At the DFT-r2SCAN level, CoAgRu6 (P2/m) shows a density of states within about 0.2 eV of the Fermi level of 0.955 states/eV per atom, a spin polarisation near the Fermi level of -8.95 % and a largest spin moment on one atom of 2.040 μB.
At the DFT-r2SCAN level, Ir3Mg4 (R-3m) (on the lattice of Ir3In4) shows a density of states within about 0.2 eV of the Fermi level of 0.854 states/eV per atom.
At the DFT-r2SCAN level, MgSr₅Ba₃ (Imm2) ((010) biaxial strain, ε = -0.75%) shows a density of states within about 0.2 eV of the Fermi level of 1.055 states/eV per atom, an energy relative to the unstrained cell of 0.383 meV/atom and a mean in-plane stress, positive in tension of -0.133 GPa.
According to SOGGA11, Al₃CoTi₂ (Cmmm) has a density of states within about 0.2 eV of the Fermi level of 0.958 states/eV per atom, a spin polarisation near the Fermi level of -19.24 % and a largest spin moment on one atom of 0.886 μB.